Crystal  Space group  Case  Theory  Remark  Result
F/a-Al2O3 at 7.2 F atoms nm⁻²  -  surface F atom (bonded to Al; accepting an H bond from S; 0.3 Å above the adsorbate-free surface's top heavy atom) beside intact adsorbed H2S, coverage = 0.90/nm2  r2SCAN on r2SCAN+rVV10 geometries  one small patch, and a learned potential made the glass; the surface is metastable, as it has a lower form; a bond of the surface opens  Bader effective charge of fluorine in the ground state -0.85 e; Bader charge of F with the core hole (hole charge included) -0.01 e
distorted form of the adsorbate-free c-TaN(100) surface  -  F atom (bonded to Mo; 2.1 Å above the adsorbate-free surface's top heavy atom) of intact adsorbed MoF6, coverage = 0.65/nm2  r2SCAN on r2SCAN+rVV10 geometries  the thin slab distorts; the surface is metastable, as it has a lower form; at best metastable, as a reacted form is lower  Bader effective charge of fluorine in the ground state -0.62 e; Bader charge of F with the core hole (hole charge included) 0.00 e; Bader electrons gained by the adsorbate upon core-hole creation (overestimates the charge transfer) 0.65
clean Si-Co-Si trilayer-terminated CoSi2(111)  -  F atom (bonded to Si of the surface) of reacted SiF4 (split into F3Si (on Co) and F (on Si)), coverage = 0.91/nm2  r2SCAN on r2SCAN+rVV10 geometries  other products may be lower  Bader effective charge of fluorine in the ground state -0.85 e; Bader charge of F with the core hole (hole charge included) -0.08 e; Bader electrons gained by the adsorbate upon core-hole creation (overestimates the charge transfer) 0.30
Ir(111)-(2×2) with 0.25 ML of O in fcc sites  -  F atom (in C4F5; bonded to C; F-C 1.37 Å; one of 4 alike) of reacted hexafluorobutadiene (split into F (on Ir) and C4F5 (on Ir and O)), coverage = 0.98/nm2  r2SCAN on r2SCAN+rVV10 geometries  other products may be lower  Bader effective charge of fluorine in the ground state -0.64 e; Bader charge of F with the core hole (hole charge included) 0.04 e; Bader electrons gained by the adsorbate upon core-hole creation (overestimates the charge transfer) 0.69; initial-state F 1s CLS range over like atoms (max − min) 0.34 eV
fluorinated hexagonal La2O3(0001), with 15.0 F per nm²  -  surface F atom (bonded to 3 La; 0.2 Å below the surface's top heavy atom; one of 10 alike)  r2SCAN on r2SCAN+rVV10 geometries  one of several forms of this termination; the surface is metastable, as it has a lower form; a little less sure, as it converged slowly  Bader charge of F with the core hole (hole charge included) -0.01 e
bare Mo(110) surface  -  F atom (bonded to 3 Mo of the surface; one of 2 alike) of reacted F2 (split into 2 × F (on Mo)), coverage = 0.89/nm2  r2SCAN on r2SCAN+rVV10 geometries  other products may be lower  Bader effective charge of fluorine in the ground state -0.74 e; Bader charge of F with the core hole (hole charge included) -0.08 e; Bader electrons gained by the adsorbate upon core-hole creation (overestimates the charge transfer) 0.36; initial-state F 1s CLS range over like atoms (max − min) 0.06 eV
hydroxylated monoclinic HfO2(-111), with 2.3 terminal OH and 2.3 bridging OH per nm²  -  F atom (bonded to Cl) of intact adsorbed ClF3, coverage 0.76 per nm²  r2SCAN on r2SCAN+rVV10 geometries  partly dissociated, with a bond stretched by over 18%; at best metastable, as a reacted form is lower; less sure, as electrons probably drifted into a level that the hole pulls down  Bader charge of F with the core hole (hole charge included) 0.08 e; Bader electrons gained by the adsorbate upon core-hole creation (overestimates the charge transfer) 0.45
monoclinic HfO2(010) between TiN(001) electrodes with 7.5 more O per nm²  -  added F atom (bonded to 1 Ti at 1.98 Å and 1 Hf at 2.02 Å with an angle of 127°; 1.6 Å into the monoclinic HfO2(010) from the electrode's outer plane) at F on O's site (1.6 Å into the monoclinic HfO2(010) from the electrode's outer plane) in a stack  DFT-r2SCAN  one small model of the interface  Bader atomic charge Q_B(F) in the electronic ground state -0.77 e; core-hole-induced increase in on-site electron occupation for bands within about 1 eV of E_F 0.00
hydroxylated α-cristobalite SiO2(101) (single silanols, 4.9 OH/nm²)  -  F atom (in F4HOW; bonded to W; one of 4 alike) of the adsorbed product of the step O-WF5* + H2O → O-WF4(OH)* + HF (earlier: WF6 binds at O-H and loses F as HF), coverage = 0.61/nm2  r2SCAN on r2SCAN+rVV10 geometries  the product may have lower forms  Bader effective charge of fluorine in the ground state -0.60 e; initial-state F 1s CLS range over like atoms (max − min) 0.67 eV
Si(100)-(2×1), with one F on each dimer atom  -  surface F atom (bonded to In of the adsorbate; 1.1 Å below the adsorbate-free surface's top heavy atom) beside reacted InMe3 (split into C2H6FIn (with F from the slab, with no bond to the surface) and CH3 (on Si)), coverage 0.85 per nm²  r2SCAN on r2SCAN+rVV10 geometries  other products may be lower  Bader effective charge of fluorine in the ground state -0.80 e; Bader charge of F with the core hole (hole charge included) -0.06 e
fluorinated monoclinic ZrO2(-111) surface (18.0 F/nm²)  -  surface F atom (bonded to Zr; level with the surface's top heavy atom; one of 3 alike)  r2SCAN on r2SCAN+rVV10 geometries  the surface is metastable, as it has a lower form  Bader effective charge of fluorine in the ground state -0.64 e; Bader charge of F with the core hole (hole charge included) 0.05 e
Al  Fm-3m  interstitial F (F_i), lowest-energy site, F coordinated by 4 Al  DFT-r2SCAN  -  Bader charge on F -1.10 e; F Bader volume 10.6 Å3